Computed values

## Ti2CSi [#59], under an applied pressure of 3 GPa
PBEsol results
volume: 12.7 Å³ per atom

## Ta2SrBaO6 [#123], [100] axis strained uniaxially by -1.6%
PBE results
energy relative to the unstrained cell: 3.020 meV/atom
uniaxial stress, positive in tension: -4.828 GPa